{"compound": "Si", "space_group": "Fd-3m", "system": "Si-site Mo impurity at the 90-degree Shockley partial dislocation, Burgers vector 1/6⟨112⟩, line along ⟨110⟩, glide plane (111), core structure: glide set, with the single-period reconstruction, one defect per 15.4 Å of line", "method": "r2SCAN", "remark": "not checked against measurements", "charge transition level ε(0/-1) at the dislocation core, relative to the bulk VBM [eV]": 0.38}
{"compound": "SiC", "space_group": "P6_3mc", "system": "N in an interstitial site at the C core of the sessile vacancy-type Frank partial, polytype 4H, Burgers vector b = 1/4[0001], line sense ⟨11-20⟩, fault lying in (0001), best core structure located, defects 12.3 Å apart along the core", "method": "r2SCAN", "remark": "not checked against measurements", "charge transition level ε(+1/0) at the dislocation core, relative to the bulk VBM [eV]": 1.42, "+3/+1 charge-state transition energy in the bulk crystal, away from the dislocation, referenced to the bulk valence band edge [eV]": 0.35, "+1/0 charge-state transition energy in the bulk crystal, away from the dislocation, referenced to the bulk valence band edge [eV]": 0.55, "0/-1 charge-state transition energy in the bulk crystal, away from the dislocation, referenced to the bulk valence band edge [eV]": 1.71}